crystal  space group  case  functional  remark  result
corundum (aluminum oxide)  -  Feᵢ center, charge +3, spin 1/2, about Ci symmetry, nucleus: O with 1 Fe at 1.88 Å and 4 Al at 1.91 to 2.16 Å, 1.88 Å from the atom with the most spin, mean of 2 alike  PBEsol on HSE06 geometries  -  a_iso(¹⁷O) -0.64 MHz; anisotropic ¹⁷O hyperfine coupling constant b (A∥ = a + 2b) -6.20 MHz; CQ(¹⁷O) -2.95 MHz; local spin population from Voronoi analysis 0.025 electrons
quartz (silicon dioxide)  P3₂21  As_Si–B_Si, charge -1, spin 1/2, about C1 symmetry, nucleus: O with 1 B at 1.49 Å and 1 As at 1.77 Å, 1.77 Å from the atom with the most spin  PBEsol on HSE06 geometries  this charge is never the stable one  a_iso(¹⁷O) -56.4 MHz; anisotropic ¹⁷O hyperfine coupling constant b (A∥ = a + 2b) -47.7 MHz; CQ(¹⁷O) -6.93 MHz; local spin population from Voronoi analysis 0.269 electrons
IGZO (InGaZnO₄)  P2/m  Sn_In–Vac_Ga, Ga and Zn ordered in rows, charge -1, spin 1/2, on the In site with 6 O at a mean 2.19 Å, about C1 symmetry, nucleus: O with 2 Zn at 1.97 to 1.98 Å and 1 Ga at 2.14 Å, with the most spin  r2SCAN on HSE06 geometries  in a test radical the isotropic part was over 25% off the all-electron value  a_iso(¹⁷O) -93.5 MHz; anisotropic ¹⁷O hyperfine coupling constant b (A∥ = a + 2b) -114 MHz
monoclinic hafnia  P2₁/c  Cr_Hf center, charge 0, spin 1, about C1 symmetry, nucleus: O with 1 Cr at 1.89 Å and 2 Hf at 2.06 Å, 1.89 Å from the atom with the most spin  DD-PBE0 on HSE06 geometries  -  a_iso(¹⁷O) 1.14 MHz; anisotropic ¹⁷O hyperfine coupling constant b (A∥ = a + 2b) 3.91 MHz; CQ(¹⁷O) -3.51 MHz; local spin population from Voronoi analysis 0.019 electrons
HZO (HfZrO₄)  Pc  Ge_Hf center, polar orthorhombic phase, Hf and Zr in alternate (001) planes, charge -1, spin 1/2, about C1 symmetry, nucleus: O with 1 Hf at 2.09 Å, 2 Zr at 2.10 to 2.22 Å and 1 Ge at 2.39 Å, 2.39 Å from the atom with the most spin  PBEsol on HSE06 geometries  this charge is never the stable one  a_iso(¹⁷O) -20.5 MHz; anisotropic ¹⁷O hyperfine coupling constant b (A∥ = a + 2b) -6.07 MHz; CQ(¹⁷O) -0.87 MHz; local spin population from Voronoi analysis 0.047 electrons